Computed values

HSEsol predicts that HfSn3O8 (space group I-42m) has a calculated lowest direct band-gap energy E_dir of 3.505 eV.
PBE predicts that monoclinic Co₂Pd₃Ni₃Ge₈ (space group Pm) (+0.8% equibiaxial strain in (100)) has a lattice parameter a of 5.542 Å, a unit-cell edge length b of 3.479 Å, a lattice constant c of 12.28 Å, a density ρ of 8.379 g/cm^3, an average nearest-neighbor distance of 2.409 Å and a d_min(Co–first shell) of 2.390 Å.
MACE-MPA-0 (machine-learned potential) gives tetragonal KBiZr₂Se₆ (space group P4/mmm) a volume of 29 A^3/atom.
PBE predicts that a two-dimensional crystal of PbBr₂ has an ionization potential (IP) of 7.3 eV.